{"formula": "As_Si point defect near the Si₄O₅N₂/Si(001) interface", "case": "at a depth of 1.6 Å in amorphous Si₄O₅N₂ from interface 2, with 1 N and 3 O nearest neighbors", "xc": "HISS", "remark": "one site in one model; one charge is only metastable; includes a wider rearrangement of the stack; the same calculation in HSE06 missed its lab check", "transition level above valence band of Si (0/-1) [eV]": 1.47}
{"formula": "hydroxylated rutile SnO₂(110) (OH_t 4.7 nm⁻², OH_br 4.7 nm⁻²)", "case": "surface O atom (bonded to 2 Sn, and to Zn of the adsorbate; 0.7 Å below the adsorbate-free surface's top heavy atom; one of 2 alike) beside the adsorbed product of the step O-H* + O-ZnEt* → (O)2Zn* + C2H6 (earlier: ZnEt2 binds at O-H and loses Et as C2H6), areal coverage of 0.78 per square nanometer", "xc": "HSE06 ΔSCF on r2SCAN+rVV10 geometries", "remark": "its lab check passed, but had no case like this; the product may have lower forms", "core-level O 1s binding energy (from the vacuum level of the adsorbate-free surface, calibrated to one measured line) [eV]": 535.47, "core-level O 1s binding-energy shift (relative to the substrate's own line) [eV]": -0.57}
{"formula": "near-interface V_O at Ge(001)/GeO₂, interface model 2", "case": "1.5 Å into the Ge from interface 1, total charge 0, reaction: Ge-Ge + H2O → Ge-OH + H-Ge", "xc": "hybrid DFT (HSE06)", "remark": "one path at one site in one model; not checked against measurements", "energy of the initial state relative to the neutral site alone and H2O in the gas [eV]": -0.22, "energy of the transition state relative to the neutral site alone and H2O in the gas [eV]": 1.96}
{"formula": "AlN₂Ti", "sg": "I4₁/amd", "case": "P bound to the Ti vacancy, P-N coordination number 3, one Al leaves its site to form the antisite Al_Ti", "xc": "DFT (r2SCAN)", "shortest P-N distance [Å]": 1.76, "distance of P from the nearest ideal Al site (a vacated one) [Å]": 0.39}
{"formula": "bare Ag(111) substrate", "case": "ordered monolayer of the thiol C11H22S (R-SH → RS* + ½ H2, R = undec-10-enyl), packing density 5.56 molecules/nm², 2 per supercell", "xc": "r2SCAN+rVV10 on rev-vdW-DF2 geometries", "remark": "not checked against measurements", "work function of the uncoated surface [eV]": 4.53}
{"formula": "clean GaSb (110)", "case": "reaction Al(CH3)3(g) → Al(CH3)2* + CH3* (dissociative adsorption; Al(CH3)2 goes to the Sb atom and CH3 to the Ga atom) at two bonded surface atoms (bare Ga and bare Sb), slab model with a 1.58 nm² lateral cell", "xc": "HSE06-D3(BJ)//r2SCAN+rVV10", "remark": "not checked against measurements", "adsorption energy before reaction (negative if bound) [eV]": -1.02, "reaction energy (from the separated reactants to the product) [eV]": -1.36}
{"formula": "zinc-blende gallium arsenide", "case": "cobalt-on-gallium substitution, charge -1, spin 3/2, about Td symmetry, nucleus: As with 1 Co at 2.42 Å and 3 Ga at 2.43 Å, 2.42 Å from the atom with the most spin, mean of 4 alike", "xc": "hybrid DFT (HSE06)", "remark": "the isotropic part lacks core polarization; in a test radical the isotropic part was over 25% off the all-electron value", "principal ⁷⁵As hyperfine value (smallest in size) [MHz]": 40.4, "principal ⁷⁵As hyperfine value (middle in size) [MHz]": 40.4, "principal ⁷⁵As hyperfine value (largest in size) [MHz]": 45.8}
{"formula": "Rh(hfac)(CO)2 adsorbed on Rh(111) precovered with 5.7 CO per nm²", "case": "1.57 nm² cell, hfac: hexafluoroacetylacetonate", "xc": "rev-vdW-DF2", "remark": "this method missed its lab check on clean surfaces", "adsorption energy (negative if bound) [eV]": -2.46, "change in adsorption energy from the clean surface (positive if weaker) [eV]": 0.92}
{"formula": "alpha-Al2O3", "sg": "R-3c", "case": "Ge on Al's site next to La on Al's site, charge +2, spin 1/2, about C1 symmetry, nucleus: O with 4 Al at 1.86 to 1.98 Å, 2.57 Å from the atom with the most spin", "xc": "hybrid DFT (HSE06)", "isotropic ¹⁷O hyperfine coupling a [MHz]": -3.76, "axial ¹⁷O hyperfine coupling b (A∥ = a + 2b) [MHz]": -5.19, "quadrupole coupling eQVzz/h of ¹⁷O [MHz]": 2.14, "field-gradient asymmetry η": 0.56, "net spin on the atom (in its Voronoi cell) [electrons]": 0.027, "net s spin on the atom (in its PAW sphere) [electrons]": 0.001}
{"formula": "shorted capacitor of tetragonal (P4mm) BaTiO₃ (001) on SrO-ended SrRuO₃(001) and under Pt(001)", "case": "17 cation planes thick, ending in TiO2, cubic perovskite SrRuO3 and fcc Pt strained to fit the film, abrupt single-domain model, polarized away from the top interface, at the interface that the polarization points toward", "xc": "r2SCAN+rVV10", "remark": "not checked against measurements", "areal density of contacts from the film's Ti to the electrode's O [per nm²]": 6.4, "shortest length of contacts from the film's Ti to the electrode's O [Å]": 1.81, "mean length of contacts from the film's Ti to the electrode's O [Å]": 1.81, "areal density of contacts from the film's O to the electrode's Sr [per nm²]": 25.4, "shortest length of contacts from the film's O to the electrode's Sr [Å]": 2.84, "mean length of contacts from the film's O to the electrode's Sr [Å]": 2.84}
{"formula": "hydrolysis of the Si–C bond of Si(OH)₃-CH₃ (a low-k organosilicate cluster model) in aqueous solution", "case": "direct mechanism in pure water, no adduct, 2 extra explicit H2O", "xc": "PBE0-D3(BJ)/SMD//B3LYP-D4", "remark": "this method missed its lab check; the change with temperature is unreliable", "log10 of the Eyring rate per bond in s⁻¹ (80 °C, in pure water)": -19.4, "log10 of the Eyring rate per bond in s⁻¹ (160 °C, in pure water)": -15.3}
{"formula": "near-interface O vacancy in HfO₂/SiO₂/strained Si₀.₇₅Ge₀.₂₅(001) (in-plane lattice constant of Si)", "case": "0.7 Å into the amorphous SiO2 from interface 1, the upper (001) face of Si0.75Ge0.25 against SiO2, total charge 0, reaction: Si-Si + H2O → Si-OH + H-Si", "xc": "r2SCAN + harmonic transition-state theory", "remark": "one path at one site in one model; only H's modes are counted, with one too many at the saddle; no tunnelling; not checked against measurements", "kinetic isotope effect on the forward rate, hydrogen over deuterium (at 125 °C)": 2.1, "kinetic isotope effect on the forward rate, hydrogen over deuterium (at 400 °C)": 1.5, "kinetic isotope effect on the reverse rate, hydrogen over deuterium (at 125 °C)": 1.1, "kinetic isotope effect on the reverse rate, hydrogen over deuterium (at 400 °C)": 1.0}
{"formula": "Si–C cleavage reaction Si(OSiH₃)(OH)₂–CH₃ + 2 HF in water (cluster model of low-k OSG)", "case": "3 further explicit waters, etchant at 1 mol/L, its parts already together, a second alternative to the lowest path found, dissociative path", "xc": "ωB97M-V/SMD//B3LYP-D4", "remark": "this method missed its lab check; rough, as a constrained structure stands in for a saddle", "Gibbs energy barrier at 25 °C (largest rise from the reactants or any minimum reached first) [kJ/mol]": 175.1}
{"formula": "Al₇N₈Sc", "sg": "Cm", "case": "lithium-on-aluminum substitution, ordered alloy, Wyckoff position 2a, coordinated by 4 N at an average distance of 1.91 Å", "xc": "hybrid DFT (HSE06)", "remark": "the carriers may be the host's own; a charge may not be stable; the host's gap may be too narrow", "transition level above valence band (+2/+1) [eV]": 0.85, "transition level below conduction band (+2/+1) [eV]": 4.50}
{"formula": "N₃Ta₄", "sg": "I4/mmm", "case": "interstitial hydrogen (Hᵢ) diffusion, slowest axis [001], without tunneling correction", "xc": "r2SCAN+rVV10 + harmonic transition-state theory on rescaled r2SCAN geometries and vibrations", "remark": "not checked against measurements", "log10 of the diffusivity in m²/s (100 °C)": -50.8, "log10 of the diffusivity in m²/s (400 °C)": -30.6, "log10 of the diffusivity in m²/s (800 °C)": -21.3, "activation energy of diffusion (Arrhenius slope at 400 °C) [eV]": 3.35, "log10 of the diffusion prefactor D0 in m²/s (400 °C)": -5.5}
{"formula": "hydroxylated hexagonal La₂O₃(0001) with a surface OH concentration of 10.0 × 10¹⁴ cm⁻²", "case": "C atom (in C8H20N2OTa; bonded to 2 H, N and C; one of 2 alike) of the adsorbed product of the step O-Ta(NtBu)(NEt2)2* + H2O → O-Ta(NtBu)(NEt2)(OH)* + HNEt2 (earlier: Ta(NtBu)(NEt2)3 binds at O-H and loses NEt2 as HNEt2), areal coverage of 0.83 per square nanometer", "xc": "r2SCAN+rVV10", "remark": "one of several forms of this termination; the surface is metastable, as it has a lower form; the product may have lower forms", "shortest bond length C-H [Å]": 1.09, "longest bond length C-H [Å]": 1.10, "bond length C-N [Å]": 1.46, "bond length C-C [Å]": 1.53, "height above the adsorbate-free surface's top heavy atom [Å]": 3.6}
{"formula": "Mo₃Si (trimolybdenum silicide)", "sg": "Pm-3n", "case": "titanium-on-molybdenum substitution", "xc": "optB86b-vdW on r2SCAN geometries", "remark": "not checked against measurements", "solution energy (against bulk Ti and bulk Mo) [eV]": -0.93}
{"formula": "wurtzite Al0.67Sc0.33N with As on 8.33% of the anion sites", "case": "stress-free, one quasi-random Al32Sc16N44As4 cell", "xc": "hybrid DFT (HSE06)", "remark": "not checked against measurements", "lattice constant a [Å]": 3.323, "lattice constant c [Å]": 5.128}
{"formula": "orthorhombic Pmc2₁ MgZnO₂ with Mo at 2.6×10²¹ cm⁻³ on 12.5% of Zn sites", "case": "chemically ordered alloy, supercell of neutral dopants, lattice constants from undoped r2SCAN, m dopant site, SOC not included", "xc": "TASK on r2SCAN geometries", "remark": "not checked against measurements; the host is distorted throughout the cell; another form is close in energy, and other methods may prefer it; the valence band edge is ill-defined", "mean energy of the minority-spin Mo d level in the conduction band (above the valence band edge) [eV]": 5.68, "bottom of the minority-spin Mo d level in the conduction band (above the valence band edge) [eV]": 4.73, "top of the minority-spin Mo d level in the conduction band (above the valence band edge) [eV]": 8.46, "filling of the minority-spin Mo d level in the conduction band [%]": 0.0, "share on Mo of the minority-spin Mo d level in the conduction band [%]": 64}
{"formula": "reaction ZrCp2Cl2* + Al(N(CH3)2)2* → ZrCp2Cl* + Al(N(CH3)2)2Cl* on Al-terminated D023-ZrAl3(110)", "xc": "harmonic transition-state theory on rev-vdW-DF2", "remark": "this method missed its lab check on barriers", "log10 of the forward rate constant in s⁻¹ (200 °C, per site at unit coverages)": 5.7, "log10 of the forward rate constant in s⁻¹ (300 °C, per site at unit coverages)": 6.7, "log10 of the forward rate constant in s⁻¹ (400 °C, per site at unit coverages)": 7.4, "log10 of the backward rate constant in s⁻¹ (300 °C, per site at unit coverages)": 2.2}
{"formula": "gaseous W(OH)3Cl3", "xc": "ωB97X-D3(BJ)", "dipole moment [D]": 0.56}
{"formula": "H/Ge(001)-(2×1)", "case": "reaction Si(SiH3)4(g) + H* → Si(SiH3)3* + SiH4(g) (exchange with a surface group; the two bonds swap partners) at a surface Ge atom, slab model with a 2.56 nm² lateral cell", "xc": "HSE06-D3(BJ)//r2SCAN+rVV10", "remark": "not checked against measurements", "adsorption energy before reaction (negative if bound) [eV]": -0.82, "reaction energy (from the separated reactants to the separated products) [eV]": -0.99}
{"formula": "monoclinic zirconia", "sg": "P2₁/c", "case": "nitrogen-on-oxygen substitution neighboring a silicon-on-zirconium substitution, charge 0, spin 1/2, on the O site with 4 Zr at a mean 2.21 Å, about C1 symmetry, nucleus: Zr with 6 O at 2.03 to 2.26 Å and 1 N at 2.46 Å, 2.46 Å from the atom with the most spin", "xc": "PBEsol on HSE06 geometries", "remark": "this charge is never the stable one", "quadrupole coupling eQVzz/h of ⁹¹Zr [MHz]": 36.7, "net spin on the atom (in its Voronoi cell) [electrons]": 0.004}
{"formula": "aqueous conversion of [TaO(C2O4)(OH)3]²⁻ (distorted octahedral, singlet, ligand bound by 2 carboxyl O) to [Ta(C2O4)(OH)5]²⁻ (pentagonal bipyramidal, singlet, ligand bound by 2 carboxyl O)", "case": "balanced by liquid water; ligand, in any protonation state: oxalate", "xc": "ωB97M-V/SMD//B3LYP-D4 with no outer waters", "remark": "not checked against measurements", "standard Gibbs energy change at 25 °C [kJ/mol]": 26.2}